Computed values

Compound & Symmetry & Functional & Maximum on-site magnetic moment [Bohr magnetons] & Saturation magnetisation μ_0M_s [T] & Magnitude of the spin polarisation of the Fermi-level density of states [%] & Ferromagnetic stabilization energy relative to the lowest competing magnetic order [meV per magnetic atom] \\
\hline
V$_3$O & #11 & r²SCAN & 0.68 & 0.00 & 0.00 & -4.6 \\